Calculated properties

With r²SCAN, we obtain for Ag3CuIn4 (Pmm2) (+1.5% biaxial strain in the (001) plane, other dimensions held) a nearest-neighbor distance averaged over all atoms of 2.836 Å, a min. In–1NN distance of 2.778 Å and a distance from indium to the furthest atom in its first coordination sphere of 3.421 Å.
With PBE, we obtain for MgNiFe4O8 (R3m) (shear strain of +2.25% between the [11-20] and [0001] directions) a nearest-neighbor distance averaged over all atoms of 1.952 Å, a min. O–1NN distance of 1.896 Å and a distance from oxygen to the furthest atom in its first coordination sphere of 2.111 Å.
Calculations on ruthenium aluminide (RuAl) (P-6m2) (with the lattice vectors of AgAl) with PBE yield a nearest-neighbor distance averaged over all atoms of 2.804 Å and an average of the 12 shortest interatomic distances from the Ru site of 2.885 Å.
Calculations on zinc silicon nitride (ZnSiN2) (R3m) (with the lattice vectors of ZnGeN2) with LDA yield a nearest-neighbor distance averaged over all atoms of 1.809 Å and an average of the 4 shortest interatomic distances from the Si site of 1.864 Å.
With PBEsol, we obtain for BTO (BaTiO3) (Amm2) (+3% strain along the [010] axis, no transverse cell relaxation) a nearest-neighbor distance averaged over all atoms of 2.059 Å, a min. Ti–1NN distance of 1.855 Å and a distance from titanium to the furthest atom in its first coordination sphere of 2.240 Å.
Calculations on Nd2PtO4 (Cmmm) (on the lattice of Nd2NiO4) with PBEsol yield a nearest-neighbor distance averaged over all atoms of 1.990 Å and an average of the 4 shortest interatomic distances from the Pt site of 1.875 Å.
With PBEsol, we obtain for CuSnF6 (R-3) (+2% uniaxial strain along [0001], other dimensions held) a nearest-neighbor distance averaged over all atoms of 1.996 Å, a min. Sn–1NN distance of 1.994 Å and a distance from tin to the furthest atom in its first coordination sphere of 1.994 Å.
With r2SCAN+rVV10, we obtain for Ti2CS2 (I4/mmm) (+1.12% shear strain between [110] and [001]) a nearest-neighbor distance averaged over all atoms of 2.230 Å, a min. S–1NN distance of 2.538 Å and a distance from sulfur to the furthest atom in its first coordination sphere of 2.541 Å.
Calculations on MgZnSe2 (R3m) (under biaxial strain of +1.5% in the (0001) plane, other dimensions fixed) with LDA yield a nearest-neighbor distance averaged over all atoms of 2.469 Å, a min. Mg–1NN distance of 2.531 Å and a distance from magnesium to the furthest atom in its first coordination sphere of 2.573 Å.
Calculations on barium indium niobate (Ba2InNbO6) (P4/mmm) (under biaxial strain of +3% in the (001) plane, other dimensions fixed) with PBEsol yield a nearest-neighbor distance averaged over all atoms of 2.213 Å, a min. Ba–1NN distance of 2.877 Å and a distance from barium to the furthest atom in its first coordination sphere of 3.093 Å.
Calculations on ScCrGe2 (Cmcm) (with the lattice vectors of YCrGe2) with PBEsol yield a nearest-neighbor distance averaged over all atoms of 2.571 Å and an average of the 15 shortest interatomic distances from the Sc site of 3.306 Å.
Calculations on BiSbTe3 (Pmc21) (+1.6% biaxial strain in the (001) plane, other dimensions held) with PBE+D3(BJ) yield a nearest-neighbor distance averaged over all atoms of 2.959 Å, a min. Sb–1NN distance of 2.855 Å and a distance from antimony to the furthest atom in its first coordination sphere of 3.310 Å.